When an In atom (neighbours O at 2.12, 2.16, 2.18 and 2.31 Å; nearest metal Ga at 3.01 Å; 2.99 Å from the defect) with the most spin in its sphere at an O vacancy holding one H (charge 0; as H on metal; the missing O was bonded to 3 In; nearest metals In at 2.3 Å, In at 2.3 Å, In at 3.0 Å, Zn at 3.2 Å and Ga at 3.2 Å) in amorphous InGaZnO4 with a low mass density of 4.75 g cm⁻³ is calculated with HSE06 on r2SCAN geometries (remark: not checked against measurements; a learned potential made the glass; this method's Ga and In couplings were 30 to 70% too small in two measured radicals; the isotropic part lacks core polarization; this form is never the stable one in HSE06), the isotropic hyperfine constant A_iso of ¹¹⁵In is 5793 MHz, the ¹¹⁵In A-tensor principal value (smallest by absolute value) is 5704 MHz, the principal hyperfine parameter Aii of ¹¹⁵In (second largest in magnitude) is 5722 MHz and the principal value of A(¹¹⁵In) with the largest magnitude is 5954 MHz.